Relaxed structures from a DFT study of these cases:
- an N dangling bond (backed by three Ga) with O in place of the N near the interface of Al2SiO5 on GaN(0001)
- an N dangling bond (backed by three Ga) near the interface of Al2SiO5 on GaN(0001)

They can include metastable forms and reference structures, such as a clean host or a free molecule. Learned potentials proposed many of the starting structures, and made any amorphous part.

A periodic cell (Al30Ga75H3N74O77Si15), relaxed in HSE06:
274
Lattice="11.4785 0 0 -0.4415 11.47 0 0.5053 -0.5656 23.5528" pbc="T T T"
N 3.586 0.924 0.036
N 0.974 10.141 0.049
N 0.449 1.65 0.066
N 2.693 3.96 0.099
N 8.076 5.552 0.081
N 10.281 7.868 0.069
N 7.248 8.624 0.052
O 9.383 10.879 0.235
Ga 8.464 0.718 0.497
Ga 5.386 1.493 0.5
Ga 7.574 3.729 0.546
Ga 3.637 7.536 0.541
Ga 4.509 4.516 0.585
Ga 1.419 5.299 0.638
Ga 9.873 6.016 0.618
Ga 6.699 6.832 0.627
Ga 5.846 9.836 0.567
Ga 2.809 10.556 0.595
Ga 2.237 2.188 0.694
Ga 10.682 3.005 0.651
Ga 0.587 8.333 0.664
Ga 8.939 9.09 0.733
Ga -0.333 11.38 0.743
N 8.464 0.694 2.484
N 5.395 1.446 2.481
N 7.599 3.741 2.514
N 3.616 7.562 2.537
N 5.847 9.882 2.532
N 2.29 2.192 2.617
N 10.688 2.98 2.596
N 4.511 4.499 2.555
N 1.427 5.296 2.587
N 9.826 6.043 2.573
N 6.723 6.812 2.583
N 0.562 8.334 2.596
N 8.947 9.098 2.648
N 2.756 10.618 2.558
N -0.339 11.38 2.654
Ga 6.712 0.189 3.172
Ga 3.643 0.925 3.197
Ga 8.908 2.469 3.177
Ga 5.833 3.229 3.162
Ga 2.751 3.997 3.196
Ga 11.142 4.768 3.216
Ga 8.045 5.527 3.181
Ga 4.946 6.289 3.171
Ga 1.885 7.062 3.236
Ga 10.275 7.818 3.238
Ga 7.155 8.594 3.209
Ga 4.08 9.34 3.178
Ga 1.007 10.114 3.246
Ga 9.348 10.901 3.218
Ga 0.528 1.704 3.259
N 6.719 0.183 5.133
N 8.923 2.465 5.132
N 5.834 3.231 5.122
N 8.048 5.525 5.14
N 4.948 6.291 5.131
N 4.072 9.352 5.143
N 3.632 0.931 5.156
N 0.538 1.698 5.201
N 2.744 3.989 5.154
N 11.143 4.76 5.161
N 1.87 7.063 5.181
N 10.269 7.83 5.183
N 7.156 8.595 5.16
N 0.99 10.121 5.191
N 9.364 10.893 5.168
Ga 11.572 -0.089 5.828
Ga 8.482 0.691 5.792
Ga 5.392 1.456 5.777
Ga 2.313 2.21 5.811
Ga 10.686 2.979 5.788
Ga 7.597 3.738 5.765
Ga 4.511 4.511 5.769
Ga 1.433 5.271 5.793
Ga 9.817 6.037 5.776
Ga 6.709 6.801 5.766
Ga 3.645 7.568 5.795
Ga 0.557 8.341 5.829
Ga 8.925 9.102 5.793
Ga 5.829 9.868 5.788
Ga 2.757 10.62 5.821
N 8.495 0.689 7.742
N 5.381 1.463 7.725
N 10.695 2.978 7.737
N 7.6 3.734 7.718
N 4.503 4.512 7.723
N 1.435 5.275 7.74
N 9.83 6.038 7.719
N 6.704 6.798 7.717
N 3.645 7.564 7.741
N 8.929 9.096 7.747
N 5.824 9.87 7.742
N 11.566 -0.095 7.793
N 2.305 2.204 7.78
N 0.567 8.358 7.78
N 2.748 10.616 7.785
Ga 6.715 0.197 8.343
Ga 8.05 5.534 8.305
Ga 3.641 0.923 8.408
Ga 0.522 1.698 8.39
Ga 8.934 2.475 8.372
Ga 5.821 3.249 8.36
Ga 2.752 4.005 8.389
Ga 11.152 4.76 8.354
Ga 4.944 6.281 8.397
Ga 1.889 7.058 8.386
Ga 10.273 7.825 8.359
Ga 7.153 8.581 8.357
Ga 4.069 9.328 8.425
Ga 9.348 10.869 8.421
Ga 0.989 10.139 8.469
N 8.073 5.546 10.23
N 6.709 0.228 10.267
N 8.948 2.492 10.332
N 5.814 3.266 10.307
N 11.166 4.755 10.304
N 1.893 7.054 10.318
N 10.306 7.812 10.296
N 7.14 8.568 10.297
N 3.639 0.917 10.378
N 0.503 1.694 10.354
N 2.739 4.005 10.358
N 4.938 6.258 10.356
N 4.068 9.298 10.378
N 9.307 10.86 10.4
N 0.976 10.172 10.483
Ga 9.83 6.039 10.847
Ga 5.403 1.468 10.936
Ga 2.287 2.205 10.883
Ga 7.597 3.794 10.851
Ga 6.718 6.777 10.884
Ga 0.58 8.323 10.938
Ga 5.843 9.884 10.895
Ga 11.484 -0.061 11.042
Ga 8.437 0.717 10.958
Ga 10.7 3.007 10.973
Ga 4.497 4.506 11.04
Ga 1.43 5.301 10.955
Ga 8.908 9.019 10.994
Ga 3.635 7.52 11.106
Ga 2.813 10.593 11.108
H 9.021 8.656 12.48
O 6.006 10.342 12.607
O 2.233 2.091 12.745
O 7.572 3.83 12.699
O 9.793 5.671 12.691
O 6.848 6.406 12.67
O 0.955 8.185 12.747
O 8.343 1.089 12.827
O 5.455 1.824 12.796
O 11.083 0.382 12.895
O 11.106 3.161 12.878
O 4.157 4.161 12.913
O 1.18 5.455 12.856
O 3.558 7.071 12.882
O 3.292 10.455 12.878
Al 7.111 2.265 13.413
Al 0.615 1.78 13.512
Al 11.136 4.834 13.484
Al 8.196 5.43 13.498
Al 3.864 2.241 13.6
Al 2.152 6.649 13.785
Al 9.502 0.19 13.877
O 8.144 10.096 13.999
Si 6.459 10.077 14.09
Si 0.553 8.816 14.178
Al 6.361 7.042 14.272
Si 4.279 4.764 14.442
O 1.339 10.195 14.445
Si 2.868 10.801 14.375
O 10.496 8.882 14.47
O 3.454 0.899 14.645
O 8.133 7.036 14.606
O 5.955 8.647 14.614
O 5.56 5.603 14.83
Al 8.837 8.636 14.838
O 8.768 4.485 14.869
O 7.116 2.404 15.085
O 4.095 3.252 15.131
O 2.953 5.509 15.097
O 1.157 7.533 15.068
O 6.487 -0.29 15.161
O 0.783 1.718 15.184
O 11.197 5.251 15.26
O 9.718 0.759 15.455
O 3.56 10.287 15.832
Si 9.772 4.761 16.025
Al 0.107 6.758 16.427
O 8.613 9.238 16.406
Al 5.62 -0.378 16.645
Al 1.083 0.842 16.576
Si 6.684 2.438 16.581
Al 3.651 2.399 16.741
O 5.321 1.517 16.838
O 10.108 3.377 16.851
O 0.787 10.595 16.88
Al 9.497 1.348 17.008
O 1.765 3.515 16.967
Al 2.776 5.039 16.962
O 9.703 6.115 16.953
O 6.602 3.885 17.231
O 2.707 0.99 17.301
O 1.471 6.187 17.415
O 11.175 8.164 17.379
Al 2.666 10.643 17.381
O 7.788 1.615 17.535
Al 11.707 3.245 17.696
O 4.007 3.884 17.743
O 3.897 6.611 17.701
O 6.713 6.774 17.752
Si 8.151 9.697 17.824
O 6.541 10.131 17.768
O 11.307 1.391 17.873
Si 0.408 9.43 17.961
O 9.376 -0.285 18.223
Al 8.438 6.731 18.226
O 2.036 9.055 18.183
O 4.22 10.8 18.203
Al 2.418 7.324 18.449
Si 5.322 6.896 18.534
Al 5.555 4.082 18.6
O 8.459 8.44 18.806
O 11.317 4.098 19.156
Al 5.445 10.061 19.218
O 11.258 10.198 19.196
Al 10.754 0.142 19.251
O 8.841 5.312 19.271
O 4.974 8.303 19.284
Al 7.536 1.733 19.395
O 9.159 2.55 19.465
O 6.193 2.819 19.648
O 5.374 5.583 19.559
Si 9.769 4.09 19.663
O 7.086 0.085 19.973
O 2.074 6.955 20.052
O 10.69 0.912 20.886
O 5.341 10.027 21.082
O 1.751 -0.369 21.31
O 7.661 1.979 21.349
O 1.414 2.566 21.338
O 10.132 3.817 21.292
O 2.321 4.726 21.326
O 9.391 7.295 21.311
O 8.025 9.847 21.333
O 4.606 2.622 21.425
O 6.355 7.495 21.368
O 0.242 8.643 21.447
O 2.921 9.037 21.39
Al 9.439 2.141 21.522
Si 6.237 2.937 21.517
O 6.688 4.479 21.511
Al 5.663 5.877 21.517
O 0.3 6.035 21.496
Si 2.407 6.358 21.503
O 4.046 6.68 21.516
Al 4.606 8.437 21.54
Si 6.753 10.795 21.476
Al 0.464 4.234 21.596
Al 7.937 8.144 21.702
Al 0.819 0.982 21.76
Al 3.046 3.207 21.807
Si 1.511 9.595 21.823
Si 10.876 7.328 21.864
H 4.038 0.359 22.57
H 8.543 5.001 22.616
N 7.191 -0.348 23.257
N 9.473 1.917 23.424
N 6.315 2.689 23.423
N 2.314 6.524 23.382
N 11.688 4.175 23.53
N 5.477 5.719 23.542
N 4.627 8.742 23.506

A periodic cell (Al30Ga75H3N74O77Si15, charge +1, net moment 1 μB), relaxed in HSE06:
274
Lattice="11.4785 0 0 -0.4415 11.47 0 0.5053 -0.5656 23.5528" pbc="T T T"
N 3.582 0.925 0.036
N 0.969 10.144 0.046
N 0.448 1.652 0.069
N 2.691 3.963 0.097
N 8.07 5.554 0.085
N 10.274 7.869 0.067
N 7.243 8.626 0.061
O 9.377 10.879 0.236
Ga 8.457 0.716 0.5
Ga 5.382 1.492 0.499
Ga 3.634 7.536 0.549
Ga 7.57 3.73 0.551
Ga 4.507 4.517 0.585
Ga 1.415 5.3 0.637
Ga 9.868 6.017 0.619
Ga 6.696 6.832 0.634
Ga 5.842 9.84 0.574
Ga 2.801 10.56 0.6
Ga 2.235 2.191 0.695
Ga 10.678 3.007 0.652
Ga 0.581 8.334 0.66
Ga 8.937 9.091 0.738
Ga -0.338 11.382 0.743
N 8.457 0.696 2.487
N 5.391 1.449 2.48
N 7.592 3.745 2.519
N 3.612 7.564 2.542
N 5.842 9.885 2.537
N 2.287 2.196 2.618
N 10.682 2.984 2.597
N 4.508 4.502 2.555
N 1.423 5.299 2.587
N 9.82 6.046 2.576
N 6.718 6.816 2.589
N 0.557 8.336 2.593
N 2.751 10.62 2.561
N 8.941 9.1 2.653
N -0.345 11.383 2.656
Ga 6.706 0.191 3.175
Ga 3.639 0.929 3.196
Ga 8.902 2.473 3.176
Ga 5.828 3.231 3.164
Ga 2.748 4.002 3.193
Ga 11.137 4.772 3.213
Ga 8.04 5.531 3.184
Ga 4.942 6.291 3.174
Ga 1.879 7.066 3.235
Ga 10.27 7.82 3.238
Ga 7.149 8.598 3.213
Ga 4.075 9.343 3.18
Ga 1 10.116 3.243
Ga 9.341 10.905 3.217
Ga 0.524 1.709 3.253
N 6.711 0.186 5.138
N 8.915 2.471 5.134
N 5.827 3.234 5.127
N 8.04 5.532 5.146
N 4.944 6.296 5.136
N 4.069 9.356 5.147
N 3.627 0.938 5.157
N 0.534 1.706 5.197
N 2.741 3.996 5.154
N 11.136 4.767 5.162
N 1.864 7.069 5.183
N 10.262 7.835 5.186
N 7.149 8.6 5.167
N 0.983 10.124 5.19
N 9.354 10.899 5.171
Ga 11.566 -0.081 5.813
Ga 8.471 0.698 5.79
Ga 5.387 1.46 5.779
Ga 2.308 2.217 5.803
Ga 10.68 2.985 5.78
Ga 7.59 3.744 5.763
Ga 4.506 4.517 5.77
Ga 1.427 5.276 5.787
Ga 9.81 6.043 5.775
Ga 6.702 6.808 5.772
Ga 3.64 7.572 5.791
Ga 0.549 8.345 5.826
Ga 8.918 9.108 5.789
Ga 5.824 9.872 5.794
Ga 2.752 10.625 5.811
N 8.477 0.7 7.746
N 5.377 1.465 7.735
N 10.687 2.986 7.733
N 7.59 3.743 7.722
N 4.499 4.522 7.73
N 1.429 5.279 7.738
N 9.82 6.047 7.725
N 6.697 6.81 7.733
N 3.64 7.567 7.74
N 11.559 -0.081 7.778
N 2.301 2.213 7.776
N 0.555 8.36 7.787
N 8.921 9.107 7.751
N 5.821 9.872 7.758
N 2.743 10.623 7.776
Ga 11.146 4.767 8.343
Ga 8.04 5.541 8.306
Ga 6.704 0.198 8.355
Ga 3.631 0.929 8.398
Ga 0.518 1.709 8.375
Ga 8.928 2.486 8.36
Ga 5.813 3.254 8.355
Ga 2.747 4.012 8.383
Ga 4.938 6.291 8.408
Ga 1.886 7.059 8.373
Ga 10.255 7.834 8.353
Ga 7.154 8.588 8.37
Ga 4.056 9.331 8.416
Ga 0.98 10.152 8.439
Ga 9.343 10.888 8.395
N 8.061 5.553 10.239
N 6.696 0.218 10.302
N 0.501 1.708 10.344
N 8.941 2.509 10.327
N 5.803 3.269 10.31
N 11.161 4.763 10.297
N 1.892 7.056 10.311
N 10.281 7.82 10.317
N 7.156 8.579 10.337
N 3.625 0.922 10.373
N 2.734 4.015 10.358
N 4.935 6.272 10.382
N 4.05 9.302 10.369
N 0.963 10.187 10.448
N 9.305 10.901 10.376
Ga 7.585 3.798 10.838
Ga 9.822 6.033 10.838
Ga 8.434 0.741 10.934
Ga 5.382 1.476 10.928
Ga 2.28 2.216 10.875
Ga 1.422 5.307 10.944
Ga 6.717 6.782 10.904
Ga 0.578 8.339 10.87
Ga 5.822 9.876 10.886
Ga 11.484 -0.043 11.018
Ga 10.699 3.014 10.96
Ga 4.489 4.511 11.039
Ga 8.926 9.072 11.008
Ga 3.621 7.534 11.12
Ga 2.791 10.599 11.08
O 2.225 2.101 12.74
O 7.551 3.83 12.692
O 9.809 5.673 12.688
O 6.887 6.425 12.702
O 0.898 8.216 12.682
O 5.831 10.083 12.663
O 8.293 1.081 12.813
O 5.428 1.805 12.799
O 11.081 0.391 12.888
O 11.1 3.152 12.871
O 4.154 4.17 12.924
O 1.176 5.447 12.855
O 3.529 7.12 12.916
O 3.171 10.431 12.87
H 10.054 8.818 13.202
Al 7.079 2.27 13.405
Al 0.617 1.786 13.513
Al 11.135 4.815 13.491
Al 8.232 5.376 13.494
Al 3.84 2.217 13.606
Al 2.16 6.585 13.811
Al 9.503 0.25 13.854
O 8.179 10.118 13.871
Si 0.544 8.782 14.117
Si 6.499 10.093 14.068
O 10.342 8.806 14.158
Al 6.415 6.972 14.32
Si 2.804 10.78 14.374
Si 4.268 4.738 14.459
O 1.25 10.162 14.477
O 3.402 0.874 14.641
O 8.202 6.907 14.661
O 8.841 4.398 14.834
O 6.415 8.632 14.789
O 5.532 5.599 14.863
Al 8.535 8.615 14.897
O 1.05 7.5 15.015
O 6.478 -0.294 15.122
O 7.092 2.413 15.074
O 4.084 3.228 15.138
O 2.942 5.49 15.114
O 0.771 1.712 15.187
O 11.225 5.209 15.274
O 9.68 0.782 15.445
O 3.538 10.254 15.801
Si 9.797 4.712 16.024
O 8.763 9.385 16.371
Al 0.083 6.708 16.454
Al 5.642 -0.373 16.635
Al 1.114 0.879 16.598
Si 6.698 2.441 16.58
O 5.339 1.507 16.829
Al 3.683 2.395 16.767
O 10.118 3.344 16.876
O 0.806 10.626 16.887
Al 9.515 1.371 17.012
O 1.76 3.511 17.006
Al 2.777 5.031 17
O 9.725 6.071 16.958
O 6.609 3.889 17.224
O 2.742 0.992 17.312
O 11.171 8.2 17.262
O 1.473 6.198 17.419
Al 2.678 10.635 17.375
O 7.796 1.617 17.526
Al 11.712 3.238 17.749
O 3.898 6.594 17.693
O 6.724 6.76 17.709
O 6.576 10.135 17.72
O 4.022 3.88 17.75
Si 8.195 9.733 17.801
O 11.334 1.39 17.895
Si 0.405 9.431 17.926
O 9.383 -0.256 18.241
Al 8.437 6.705 18.227
O 2.029 9.046 18.161
O 4.245 10.777 18.17
Si 5.338 6.89 18.509
Al 2.435 7.329 18.459
Al 5.575 4.082 18.608
O 8.486 8.433 18.722
O 11.308 4.115 19.183
O 5.002 8.306 19.227
Al 5.477 10.054 19.198
O 11.234 10.16 19.172
Al 10.772 0.134 19.267
O 8.825 5.305 19.279
Al 7.54 1.721 19.395
O 9.158 2.548 19.464
O 5.398 5.591 19.545
O 6.197 2.807 19.641
Si 9.755 4.087 19.685
O 7.082 0.066 19.95
O 2.07 6.955 20.052
O 10.69 0.908 20.893
O 5.339 10.017 21.067
O 1.735 -0.373 21.295
O 7.654 1.958 21.344
O 1.411 2.568 21.334
O 10.116 3.81 21.307
O 2.319 4.729 21.325
O 9.382 7.304 21.302
O 8.02 9.841 21.317
O 4.603 2.62 21.419
O 6.351 7.502 21.368
O 0.238 8.64 21.444
O 2.918 9.038 21.388
Al 9.433 2.13 21.535
Si 6.233 2.929 21.521
O 6.682 4.473 21.503
Al 5.667 5.88 21.523
O 0.283 6.032 21.49
Si 2.412 6.359 21.505
O 4.049 6.684 21.506
Si 6.747 10.788 21.469
Al 0.457 4.237 21.597
Al 4.6 8.444 21.568
Al 7.931 8.145 21.721
Al 0.821 0.985 21.766
Al 3.044 3.208 21.805
Si 1.504 9.594 21.821
Si 10.867 7.328 21.861
H 4.034 0.361 22.571
H 8.537 5.002 22.619
N 7.186 -0.352 23.25
N 9.467 1.914 23.431
N 6.313 2.688 23.42
N 2.313 6.527 23.378
N 11.684 4.177 23.531
N 5.475 5.722 23.541
N 4.621 8.745 23.515

A periodic cell (Al30Ga75H3N74O77Si15, charge +2), relaxed in HSE06:
274
Lattice="11.4785 0 0 -0.4415 11.47 0 0.5053 -0.5656 23.5528" pbc="T T T"
N 3.575 0.935 0.037
N 0.441 1.663 0.074
N 2.685 3.973 0.094
N 8.061 5.563 0.095
N 10.268 7.878 0.071
N 7.238 8.633 0.073
N 0.963 10.155 0.05
O 9.37 10.887 0.248
Ga 8.45 0.724 0.504
Ga 5.375 1.497 0.497
Ga 3.627 7.544 0.547
Ga 10.67 3.021 0.65
Ga 7.562 3.739 0.553
Ga 4.498 4.526 0.584
Ga 1.408 5.309 0.632
Ga 9.862 6.026 0.618
Ga 6.689 6.841 0.642
Ga 5.837 9.85 0.578
Ga 2.794 10.571 0.599
Ga 2.229 2.203 0.693
Ga 0.575 8.344 0.659
Ga 8.933 9.099 0.745
Ga -0.345 11.392 0.745
N 8.445 0.706 2.494
N 5.378 1.459 2.482
N 7.579 3.755 2.523
N 3.6 7.574 2.543
N 5.83 9.895 2.545
N 2.276 2.208 2.618
N 10.669 2.996 2.598
N 4.495 4.512 2.557
N 1.411 5.309 2.587
N 9.808 6.058 2.581
N 6.705 6.826 2.599
N 0.544 8.346 2.598
N 2.739 10.632 2.563
N 8.93 9.11 2.664
N -0.358 11.395 2.662
Ga 6.692 0.204 3.172
Ga 3.626 0.941 3.192
Ga 0.512 1.723 3.247
Ga 8.89 2.485 3.172
Ga 5.814 3.241 3.161
Ga 2.735 4.013 3.189
Ga 11.125 4.783 3.21
Ga 8.028 5.54 3.181
Ga 4.927 6.3 3.171
Ga 1.867 7.075 3.231
Ga 10.258 7.83 3.24
Ga 7.137 8.608 3.214
Ga 4.061 9.352 3.174
Ga 0.989 10.126 3.239
Ga 9.328 10.916 3.216
N 6.691 0.2 5.141
N 8.899 2.484 5.136
N 5.809 3.246 5.13
N 4.923 6.304 5.138
N 4.048 9.364 5.147
N 3.611 0.95 5.158
N 0.519 1.722 5.196
N 2.723 4.007 5.155
N 11.119 4.78 5.164
N 8.024 5.542 5.15
N 1.846 7.078 5.184
N 10.243 7.848 5.2
N 7.132 8.611 5.181
N 0.968 10.134 5.192
N 9.336 10.911 5.182
Ga 11.555 -0.064 5.796
Ga 8.449 0.715 5.778
Ga 5.367 1.474 5.778
Ga 2.293 2.23 5.8
Ga 10.663 2.998 5.775
Ga 7.57 3.755 5.759
Ga 4.486 4.526 5.769
Ga 1.41 5.285 5.783
Ga 9.792 6.05 5.769
Ga 6.68 6.81 5.759
Ga 3.621 7.58 5.787
Ga 0.537 8.356 5.819
Ga 8.899 9.121 5.784
Ga 5.798 9.888 5.779
Ga 2.736 10.639 5.803
N 8.45 0.721 7.745
N 5.356 1.478 7.74
N 10.665 2.999 7.734
N 7.567 3.756 7.726
N 4.474 4.529 7.735
N 1.406 5.288 7.737
N 9.798 6.057 7.732
N 6.668 6.809 7.728
N 3.615 7.574 7.742
N 11.545 -0.061 7.769
N 2.285 2.227 7.78
N 0.536 8.371 7.793
N 8.891 9.125 7.788
N 5.784 9.89 7.752
N 2.721 10.638 7.774
Ga 11.129 4.775 8.344
Ga 8.016 5.549 8.302
Ga 10.247 7.834 8.317
Ga 7.087 8.589 8.312
Ga 9.333 10.939 8.345
Ga 6.678 0.211 8.35
Ga 3.611 0.942 8.4
Ga 0.503 1.729 8.367
Ga 8.905 2.507 8.357
Ga 5.79 3.266 8.358
Ga 2.722 4.026 8.389
Ga 4.906 6.294 8.405
Ga 1.866 7.059 8.376
Ga 4.021 9.339 8.409
Ga 0.962 10.17 8.426
N 8.039 5.566 10.241
N 6.675 0.222 10.303
N 0.479 1.723 10.335
N 8.919 2.518 10.329
N 5.783 3.281 10.321
N 11.128 4.783 10.301
N 1.848 7.059 10.315
N 10.229 7.864 10.342
N 7.094 8.581 10.318
N 3.609 0.931 10.384
N 2.7 4.033 10.368
N 4.904 6.278 10.385
N 4.016 9.301 10.364
N 0.938 10.206 10.431
N 9.293 10.928 10.384
Ga 8.857 9.118 10.6
Ga 7.564 3.809 10.841
Ga 9.798 6.05 10.831
Ga 8.401 0.762 10.938
Ga 5.366 1.489 10.935
Ga 2.259 2.231 10.875
Ga 6.68 6.772 10.902
Ga 0.559 8.368 10.854
Ga 5.768 9.894 10.883
Ga 11.49 -0.02 11.022
Ga 10.68 3.027 10.96
Ga 4.454 4.516 11.047
Ga 1.381 5.314 10.991
Ga 3.58 7.533 11.125
Ga 2.763 10.605 11.078
O 0.795 8.227 12.649
O 2.208 2.106 12.735
O 7.571 3.847 12.706
O 9.827 5.844 12.701
O 6.914 6.466 12.697
O 5.828 10.045 12.662
O 8.288 1.058 12.818
O 5.444 1.796 12.816
O 11.089 0.388 12.882
O 11.071 3.155 12.855
O 4.143 4.143 12.931
O 1.112 5.417 12.894
O 3.493 7.068 12.906
O 3.116 10.346 12.861
Al 7.096 2.269 13.419
Al 0.604 1.803 13.52
Al 8.254 5.387 13.488
Al 3.827 2.177 13.597
Al 11.03 4.793 13.568
H 10.249 7.645 13.624
Al 9.518 0.22 13.838
O 8.253 10.037 13.768
Al 2.185 6.471 13.851
Si 6.563 10.07 14.032
Si 0.549 8.719 14.12
O 10.34 8.401 14.245
Al 6.404 6.942 14.327
Si 2.762 10.728 14.363
Si 4.291 4.676 14.473
O 1.181 10.131 14.483
O 3.362 0.824 14.593
O 9.197 4.389 14.655
O 8.17 6.813 14.715
O 5.556 5.547 14.847
O 6.487 8.613 14.773
Al 8.531 8.549 14.9
O 1.179 7.486 15.002
O 6.573 -0.308 15.095
O 7.211 2.492 15.08
O 4.132 3.161 15.132
O 2.973 5.416 15.145
O 0.77 1.746 15.194
O 11.35 5.254 15.343
O 9.688 0.755 15.426
O 3.549 10.226 15.762
Si 9.908 4.727 16.036
O 8.782 9.413 16.316
Al 0.168 6.745 16.449
Al 5.732 -0.392 16.614
Al 1.191 0.964 16.619
Si 6.792 2.453 16.584
O 5.444 1.492 16.791
Al 3.821 2.375 16.78
O 10.143 3.365 16.902
O 9.725 6.081 16.942
O 0.866 10.696 16.902
Al 9.57 1.316 17.009
Al 2.782 5.011 17.045
O 1.741 3.524 17.09
O 6.668 3.896 17.232
O 11.223 8.256 17.186
O 2.833 1.021 17.297
Al 2.731 10.647 17.346
O 7.867 1.619 17.534
O 1.511 6.221 17.451
O 4.076 3.875 17.733
O 3.924 6.586 17.699
O 6.74 6.764 17.687
O 6.621 10.134 17.697
Al 11.704 3.254 17.832
Si 8.239 9.73 17.767
O 11.358 1.402 17.915
Si 0.455 9.466 17.899
O 2.073 9.065 18.139
O 4.303 10.782 18.127
O 9.435 -0.268 18.216
Al 8.449 6.699 18.211
Si 5.362 6.896 18.503
Al 2.481 7.354 18.472
Al 5.622 4.097 18.612
O 8.532 8.429 18.675
O 5.026 8.318 19.202
Al 5.514 10.059 19.187
O 11.267 10.151 19.16
Al 10.804 0.12 19.281
O 11.301 4.134 19.263
O 8.816 5.317 19.283
Al 7.553 1.721 19.406
O 9.155 2.565 19.507
O 5.429 5.603 19.544
O 6.202 2.798 19.631
Si 9.733 4.108 19.731
O 7.111 0.054 19.931
O 2.076 6.985 20.058
O 10.688 0.91 20.896
O 5.347 10.025 21.057
O 1.728 -0.36 21.297
O 1.403 2.58 21.333
O 2.318 4.741 21.315
O 9.379 7.31 21.306
O 8.026 9.843 21.322
O 7.636 1.938 21.354
O 4.597 2.624 21.413
O 10.082 3.832 21.35
O 6.349 7.512 21.374
O 0.234 8.655 21.45
O 2.921 9.061 21.395
Al 9.422 2.134 21.54
Si 6.225 2.927 21.53
O 6.675 4.471 21.5
Al 5.668 5.888 21.528
O 0.287 6.049 21.492
Si 2.41 6.37 21.505
O 4.05 6.696 21.504
Si 6.754 10.794 21.468
Al 0.447 4.25 21.58
Al 4.599 8.46 21.581
Al 7.931 8.149 21.735
Al 0.817 0.997 21.773
Al 3.039 3.219 21.801
Si 1.501 9.608 21.823
Si 10.865 7.341 21.864
H 4.026 0.37 22.571
H 8.531 5.011 22.63
N 7.182 -0.348 23.252
N 9.458 1.921 23.437
N 6.305 2.694 23.424
N 2.31 6.538 23.379
N 11.679 4.189 23.528
N 5.471 5.73 23.544
N 4.618 8.756 23.522
